At the level of a mean-field microkinetic model on r²SCAN+rVV10//rev-vdW-DF2 (worse than guessing on published processes), thermal ALD of Ru on Ru(10-11) from Ru(EtCp)(dmpd), then O2 (doses: 10 Pa for 2 s then 100 Pa for 10 s, with 5 s purges, dmpd: 2,4-dimethylpentadienyl) (remark: this model missed its lab check; the model has no sink for the precursor's carbon, so any that stays limits growth; saturation is unsure, as dense layers rebuild the surface; self-limited growth) shows a net areal density of Ru atoms added per cycle at 300 °C of 1.3 atoms/nm² and a net areal density of Ru atoms added per cycle at 400 °C of 1.4 atoms/nm².